Computed values

HSE06 + one-dimensional multiphonon theory run on BN (space group F-43m), C on B's site, net spin 0 μB at charge +1 and 1 μB at charge 0 (remark: one charge is never the lowest (negative U); from an extrapolated curve; other routes probably dominate; such values missed their lab check badly, and real capture can be far faster) finished: σn (direct multiphonon, 300 K, q = +1) = 4.5e-17 cm², σn (direct multiphonon, 150 K, q = +1) = 2.7e-17 cm², σn (direct multiphonon, 450 K, q = +1) = 1.9e-16 cm², direct multiphonon rate coefficient for electron capture at T = 300 K into the defect with initial charge q = +1 = 8.2e-10 cm³/s, Ea of the electron capture cross section around 300 K, defect initially in charge state +1 = 0.07 eV
RPBE//rev-vdW-DF2 run on MoOF₄(ads) on F-precovered Mo(110) with an F areal density of 10.7 × 10^14 cm⁻², A = 1.12 nm² (remark: the same calculation in rev-vdW-DF2 missed its lab check on clean surfaces; the layer rearranges into a higher form than its reference, and a lower one may exist; an adsorbed state may be short-lived; it may split as it lands; the layer has a lower arrangement that the search missed) finished: adsorption energy relative to that on the clean surface (positive = destabilized) = 1.47 eV
r²SCAN run on non-crystalline In–Ga–Zn oxide with [In]:[Ga]:[Zn] = 1:4:1, O atom (bonded to 1 In and 2 Ga; 3.57 Å from the defect) at interstitial H (charge +1; as a hydroxyl; nearest metals Ga at 2.4 Å, In at 2.7 Å, Ga at 3.0 Å, Zn at 3.1 Å and Ga at 3.4 Å) (remark: such values missed their lab check; a learned potential made the glass) finished: nuclear quadrupole coupling constant C_Q of ¹⁷O = 6.21 MHz, η (EFG) = 0.47
r²SCAN on r²SCAN+rVV10 geometries run on F-terminated monoclinic HfO₂(001) (7.6 bridging F/nm²), B atom (in B2H6; bonded to 3 H, and to O of the surface) of reacted B2H6 (rearranged), θ = 0.95 nm⁻² (remark: one of several forms of this termination; the surface is metastable, as it has a lower form; other products may be lower) finished: Bader charge on B in the ground state = 1.94 e, Bader charge on B in the core-hole state, including the charge of the hole = 0.49 e, Bader electrons gained by the adsorbate upon core-hole creation (overestimates the charge transfer) = 0.41
CCSD(T) with measured sublimation enthalpies and rev-vdW-DF2's formation energy of the solid run on the reaction 2 NiCp(NO)(g) + 15/2 Al(CH3)2Cl(g) → Ni2Al3(s) + 2 AlCp(g) + 5/2 AlCl3(g) + 2 CO(g) + 3 H2(g) + N2(g) + 13 CH3(g) finished: enthalpy of reaction at 298 K = 19.46 eV
rev-vdW-DF2 on r²SCAN+rVV10 geometries run on amorphous-phase Y₂O₃, reaction Y-O + H2 → Y-H + H-O of one molecule with one Y-O bond, minimum from a search over such bonds (remark: barely checked against measurements; a learned potential made the glass; probably about 0.2 eV too low, to judge by coupled cluster on molecules; the search is unsure in glasses with a metal; the molecule may have easier ways to react) finished: saddle-point energy (isolated molecule + pristine glass taken as zero) = 0.33 eV
GGA-PBEsol run on Y-doped polar orthorhombic HfO₂ (Pca2₁) with Y on 6.25% of cation sites and charge-compensating vacancies on 1.56% of O sites, (111) epitaxial film, biaxial strain of +1%, alloy modelled by one Hf₃₀Y₂O₆₃ SQS, spatially uniform switching by oxygen transit through the metal planes, via Pbcm (remark: the same calculation in r2SCAN+rVV10 missed its lab check; real films switch at far lower fields) finished: intrinsic coercive field from max. dE/dP along the path, forward switching = 19.9 MV/cm, intrinsic coercive field from the maximum slope of the switching path, backward = 19.1 MV/cm
rev-vdW-DF2 run on O₂ adsorbed on CO-precovered Ir(111) with 7.8 CO per nm², A = 1.03 nm² (remark: this method missed its lab check on clean surfaces) finished: binding energy to the surface (negative if bound) = -1.31 eV, adsorption energy relative to that on the clean surface (positive = destabilized) = 0.28 eV